- HfMo2N3(10-10) surface (space group P6_322, No. 182), d_slab = 13.0 Å: WC (remark: doubtful: it includes the strain energy of another functional's geometry) surface energy γ 2.7 J m-2
- RuRh4Al5(110) surface (space group P4/mmm, No. 123), d_slab = 6.3 Å: HSE06 hybrid DFT (remark: doubtful: it includes the strain energy of another functional's geometry) surface energy γ 2.3 J m-2
- LuIrSn(10-10) surface (space group P-62m, No. 189), d_slab = 12.9 Å: BEEF-vdW (remark: doubtful: it includes the strain energy of another functional's geometry) surface energy γ 1.4 J m-2
- Ca3Ag2Zn(100) surface (space group Cmmm, No. 65), d_slab = 7.7 Å: DFT (PBEsol) surface energy γ 0.7 J m-2
- Mg3IrAu2 (space group P4/mmm), (110) surface, 4.4 Å film: r2SCAN meta-GGA surface energy γ 1.2 J m-2
- In5GaP6(100) surface (space group C2, No. 5), d_slab = 18.5 Å: r2SCAN+D3(BJ) surface energy γ 0.9 J m-2
- Cs2CeCl6 (space group Fm-3m), (111) surface, 12.2 Å film: r2SCAN meta-GGA surface energy γ 0.1 J m-2
- MgCu2SiS2Se2 (space group Fmm2), (110) surface, 11.0 Å film: DFT-LDA (remark: doubtful: it includes the strain energy of another functional's geometry) surface energy γ 0.9 J m-2
- KPbF2Br(110) surface (space group Cmcm, No. 63), d_slab = 10.8 Å: SCAN+rVV10 (remark: doubtful: it includes the strain energy of another functional's geometry) surface energy γ 0.4 J m-2
- In3Se4 (space group C2/m), (110) surface, 3.8 Å film: HSE03 (remark: doubtful: it includes the strain energy of another functional's geometry) surface energy γ 0.2 J m-2
- Fe5AlSi4 (space group P4/mmm), (101) surface, 5.4 Å film: DFT (PBEsol) surface energy γ 3.2 J m-2
- NiCu5(11-20) surface (space group P-3m1, No. 164), d_slab = 7.5 Å: WC (remark: doubtful: it includes the strain energy of another functional's geometry) surface energy γ 2.4 J m-2
- LaCoBC(100) surface (space group P4/nmm, No. 129), d_slab = 9.3 Å: vdW-DF-cx (remark: doubtful: it includes the strain energy of another functional's geometry) surface energy γ 1.9 J m-2
- KCaSbI6(11-20) surface (space group P312, No. 149), d_slab = 11.8 Å: AM05 (remark: doubtful: it includes the strain energy of another functional's geometry) surface energy γ 0.1 J m-2
- TiFeP(10-10) surface (space group P-62m, No. 189), d_slab = 5.1 Å: r2SCAN meta-GGA (remark: doubtful: the reference from which the result counts may be unsound) surface energy γ 2.2 J m-2
- AuHf (space group P4/nmm), (001) surface, 6.3 Å film: r2SCAN meta-GGA surface energy γ 2.8 J m-2